Computed values

amorphous In-Zn oxide (In:Zn = 2:1), O atom (bonded to 3 In and 1 Zn at 2.01 to 2.23 Å), defect-free, quenched sample 4 | r2SCAN meta-GGA (remark: such values missed their lab check; a learned potential made the glass) | NQCC C_Q for ¹⁷O: 2.26 MHz | η (EFG): 0.15
the reaction Si2Cl6* → SiCl2SiCl3* + Cl* on Ni/Si-terminated NiSi(111) precovered with 2.6 PF3 per nm², 1.16 nm² cell | harmonic transition-state theory on optB88-vdW//rev-vdW-DF2 (remark: the same calculation in rev-vdW-DF2 missed its lab check on clean surfaces' barriers; the saddle is mainly another motion than the bond's breaking; may be too fast, as any rise to the separated fragments isn't counted) | log₁₀ of the forward rate constant k$_f$ (s⁻¹) at 200 °C: 5.5 | log₁₀ of the forward rate constant k$_f$ (s⁻¹) at 300 °C: 6.6 | log₁₀ of the forward rate constant k$_f$ (s⁻¹) at 400 °C: 7.4 | log10 of the reactive sticking coefficient at 300 °C, neglecting site blocking by the layer: -4.9